DFT results

LuAg2O4 (I4_1/a, No. 88) by DFT (PBEsol) -> density of states within about 0.4 eV of the Fermi energy 0.524 states/eV per atom
Sc6PtTe2 (P31m, No. 157), neutral nitrogen interstitial, 27-atom supercell, referenced to the pure elements by HSE06 hybrid DFT (remark: doubtful: it includes the strain energy of another functional's geometry) -> formation energy E_f -1.88 eV
Ir2MgAl (P4/mmm) by OFR2 -> calculated band gap 0.00 eV
Cu2GeSeS2 (Cc, No. 9) by DFT-LDA (remark: doubtful: it includes the strain energy of another functional's geometry) -> E_f -0.35 eV per atom
Ga6PAs5 (C2, No. 5) by HSE12 -> conduction-band effective mass 0.08 m₀
HgFeC4N4S4 (I-4, No. 82), selenium substitutional on sulfur, 1-in-8 replacement by r2SCAN meta-GGA (remark: doubtful: it includes the strain energy of another functional's geometry) -> substitution energy 0.33 eV
Ba2Ga6SiGe (Amm2, No. 38) by DFT (PBEsol) -> mean atomic volume 22.0 Å³ per atom
PtNiCu2 (P4mm, No. 99) by DFT (PBEsol) -> density of states within about 0.4 eV of the Fermi energy 1.032 states/eV per atom, GH 75.73 GPa, VRH Young's modulus 202.5 GPa, C11 330.3 GPa, C12 131.2 GPa, C13 185.9 GPa